With PBEsol, we obtain for CaPtGe (P6_3/mmc) (remark: without LO-TO splitting) a top optical phonon of 226 cm-1. Calculations on PdAgN2 (P6_3/mmc) with PBEsol (remark: without LO-TO splitting) yield a top optical phonon of 682 cm-1. With HSEsol, we obtain for NiAu2 (I4/mmm) (remark: without LO-TO splitting) a top optical phonon of 214 cm-1. With SevenNet-0 (machine-learned potential), we obtain for Ta2Nb4C3 (P3m1) (remark: without LO-TO splitting) a top optical phonon of 597 cm-1. With EAM (force field), we obtain for ZrTaFeAl3 (R3m) (remark: doubtful: it relaxed to a cell whose proportions differ from the given one's by over 8%; without LO-TO splitting) a top optical phonon of 441 cm-1. Calculations on Mg3GeN3 (R-3) with PBEsol (remark: without LO-TO splitting) yield a top optical phonon of 735 cm-1. Calculations on MgAl2GeO6 (R3) with SevenNet-l3i5 (machine-learned potential) (remark: without LO-TO splitting) yield a top optical phonon of 704 cm-1. With PET-OMat-S (machine-learned potential), we obtain for Ta2CrMn2V (C2/m) (remark: without LO-TO splitting) a top optical phonon of 384 cm-1. With PET-OMAD-S (machine-learned potential), we obtain for Zn3Hg3Se5Te (P3m1) (remark: without LO-TO splitting) a top optical phonon of 223 cm-1. Calculations on La4Pd2Zn2BC (I4/mmm) ([100] axis strained uniaxially by +1.2%) with PBEsol (remark: without LO-TO splitting) yield a top optical phonon of 806 cm-1. With r2SCAN, we obtain for BaGa (R-3m) ([11-20] axis strained uniaxially by -3%) (remark: without LO-TO splitting) a top optical phonon of 225 cm-1. Calculations on ordered Mg0.25Zn0.75Se (P-4m2) with PBEsol (remark: without LO-TO splitting) yield a top optical phonon of 328 cm-1.